DFT results

WC run on LaBiAl2O6 (space group P4/nbm, no. 125) (remark: doubtful: it includes the strain energy of another functional's geometry) finished: ΔEf = -2.76 eV per atom
rev-vdW-DF2 run on WAg (space group Pmma, no. 51) finished: V/N = 16.5 Å^3/atom
PBEsol run on FeCoAs2 (space group Pmn21, no. 31), under biaxial strain of -1.2% in the (001) plane (remark: doubtful) finished: average DOS within approximately ±0.2 eV of the Fermi level = 0.343 states/eV per atom
MACE-MPA-0 (machine-learned potential) run on TiO2 (space group P3121, no. 152), -0.75% [0001] uniaxial strain finished: strain energy Es = 0.154 meV/atom, uniaxial tensile stress (negative in compression) = -0.331 GPa
LDA run on Pt2NiCd (space group C2/m, no. 12), under biaxial strain of +1% in the (010) plane finished: average DOS within approximately ±0.2 eV of the Fermi level = 0.983 states/eV per atom, average electron speed at the Fermi level = 3.349 10⁵ m/s, avg. in-plane stress (+ = tension) = 3.278 GPa
r2SCAN+D3(BJ) run on RuO4 (space group C2/c, no. 15), -1.6% [001] uniaxial strain finished: longest center-to-vertex distance in the O coordination polyhedron = 1.689 Å, mean transverse strain ε_trans = 0.415 %
LDA run on GaIn3O6 (space group R3) (remark: doubtful) finished: direction-averaged hole mass mh (harmonic mean) = 1.657 m_e
r2SCAN run on LiAc4HgGe2 (space group R-3m), +2% uniaxial strain along [0001] finished: V/N = 31.3 Å^3/atom
r2SCAN run on ScNiBO4 (space group Pmc21) finished: magnetic moment = 0.00 μB per atom
PBEsol run on thortveitite (Sc2Si2O7) (space group C2/m, no. 12), under biaxial strain of -2% in the (001) plane finished: longest center-to-vertex distance in the Sc coordination polyhedron = 2.146 Å, out-of-plane strain normal to (001) = 2.060 %
PET-OMat-S (machine-learned potential) run on FeCo2Pt4 (space group R-3m, no. 166) finished: GH = 87.72 GPa, VRH-averaged elastic modulus E = 229.3 GPa, elastic stiffness coefficient c11 = 349.6 GPa, elastic stiffness coefficient c12 = 140.5 GPa, elastic stiffness coefficient c13 = 117.4 GPa, elastic stiffness coefficient c33 = 333.6 GPa
MS2 run on TaNbVC2 (space group R3m), +1.5% uniaxial strain along [0001] finished: average DOS within approximately ±0.2 eV of the Fermi level = 0.387 states/eV per atom
PBE run on KBe2BO3H2 (space group R32) finished: ΔEf = -1.74 eV per atom
PW91+U run on InFe3O6 (space group R3, no. 146) finished: magnetic moment = 0.50 μB per atom
r2SCAN run on Ti2PdZn (space group P4/mmm, no. 123) finished: average DOS within approximately ±0.2 eV of the Fermi level = 1.000 states/eV per atom, average electron speed at the Fermi level = 2.874 10⁵ m/s
PBEsol run on Co3Ni4Cu3 (space group P3m1, no. 156), under biaxial strain of +2% in the (0001) plane finished: average DOS within approximately ±0.2 eV of the Fermi level = 0.952 states/eV per atom, spin polarization ratio near the Fermi energy = -55.99 %, maximum atom-resolved spin moment = 1.782 μ_B, strain energy Es = 10.89 meV/atom, avg. in-plane stress (+ = tension) = 7.827 GPa
HSE06 run on Mg2FeO6, two-dimensional crystal finished: maximum atom-resolved spin moment = 3.143 μ_B
RPBE run on ordered HgSe0.4Te0.6 (space group I-4m2, no. 119) finished: ΔEf = -0.33 eV per atom
PBE run on Al3PAs2 (space group Imm2, no. 44) (remark: doubtful) finished: me* = 0.32 m_e
PBE run on Na2TaNbO6 (space group R-3, no. 148), -3% [0001] uniaxial strain finished: mean transverse strain ε_trans = 0.775 %
PBE run on CsRb3Cl2Br2 (space group I4/mmm) finished: V/N = 42.4 Å^3/atom
PET-MAD-S 1.6 (machine-learned potential) run on HfFeGe (space group P-62m, no. 189), under biaxial strain of -3% in the (10-10) plane finished: V/N = 14.4 Å^3/atom
PBE run on TiWO5 (space group I4mm, no. 107) (remark: doubtful) finished: direction-averaged hole mass mh (harmonic mean) = 1.476 m_e
RPBE run on NbWS4, sheet, +1.2% biaxial strain in its plane finished: vacuum work function = 5.84 eV